Computed values

C-type iron(III) metaphosphate, (010)-oriented surface, FeO termination above O by r2SCAN+U -> sphere-integrated magnetisation of the outermost iron atoms 3.52 μ_B
trigonal SrAs2O6 in P-31m, point defect F_O by r2SCAN with HSE06 band edges (remark: further charges may be stable) -> (+/-) charge transition level above the VBM 4.42 eV, (+/-) charge transition level below the CBM 1.18 eV
monoclinic ordered Hf0.5Zr0.5O2 in P21 by DFT-r2SCAN -> cell volume per atom 11 Å³ per atom
tetragonal AgCuGa2Se4 in I-4, (101)-oriented surface, Se termination above Ga, Se and Ga, from the bulk band edges by DFT-HSE06 -> E_vac − E_VBM 5.9 eV
low quartz (silica), (V_Si + As_Si) complex by DFT-r2SCAN (remark: As_Si–v_Si(-3) may not be converged; As_Si–v_Si(-5) can rearrange into a lower defect; the host may rearrange around As_Si–v_Si(-5); As_Si–v_Si(-5) may not be converged) -> (3-/5-) charge transition level above the VBM 6.02 eV
hexagonal Y3Mg3Ir2Pt in P-62m, (10-10)-oriented surface, Y termination above Ir by DFT-r2SCAN -> surface energy σ 1.3 J/m^2
monoclinic Mn3Au11 in C2/m, (20-1)-oriented surface, half a layer of Au termination above half a layer of Au, half a layer of Au, Au, Au and Mn by DFT-r2SCAN -> surface energy σ 1.2 J/m^2
monoclinic lanthanum orthoantimonate (LaSbO4) in P21/c, point defect Sb_i, in the growth that favours it most by r2SCAN with HSE06 band edges (remark: further charges may be stable) -> defect formation enthalpy with the Fermi energy at midgap 2.21 eV